Calculated properties

In2Ga2ZnCuO8 [Pm]
functional: SCAN
remark: doubtful: it includes the strain energy of another functional's geometry
formation energy referenced to the R3m phases of InGaZnO4 and InGaCuO4: 4.598 meV/atom